Simulation summary

Formula; Symmetry; Case; Functional; Remark; Substitution energy [eV]
Hf4SSe; P-6m2, no. 187; point defect Mo_Hf (3-fold site), substituted fraction x = 1/16; MS1; -; 2.31
Ag5Cu2; I4/mmm; Au substituting for Ag (site 3 of 3), 1 in 25; optPBE-vdW; doubtful: it includes the strain energy of another functional's geometry; -0.19
Ga2MgTi; P4/mmm, no. 123; point defect Cd_Mg, substituted fraction x = 1/8; r2SCAN; -; 0.44
chalcopyrite CuGaS2; -; point defect Rh_Cu, substituted fraction x = 1/8; r2SCAN+rVV10; -; 1.78
GeMn2; P6_3/mmc, no. 194; point defect Si_Ge, substituted fraction x = 1/12; r2SCAN; doubtful; -0.39
HfMgO6V2; R3, no. 146; point defect Ta_Hf, substituted fraction x = 1/4; PBEsol; -; 2.06
Y2Rh3Ge; R-3m; Ga substituting for Ge, 1 in 4; WC; doubtful: it includes the strain energy of another functional's geometry; 0.22
CdO4SiZn; Cm, no. 8; point defect Sb_Zn (3-fold site), substituted fraction x = 1/4; PBEsol; -; 1.66